## wurtzite CdSe (space group No. 186)
GGA-PBEsol results
formation energy: -0.56 eV per atom
experiment: formation enthalpy -136 kJ/mol (hexagonal)

## rhombohedral CdAl4Sb4S (space group No. 160)
HSE results
lattice constant a: 7.512 Å
lattice constant b: 4.337 Å
lattice constant c: 17.75 Å
density: 4.290 g/cm³
mean distance to the nearest neighbour: 2.583 Å
β of the conventional cell: 98.11 °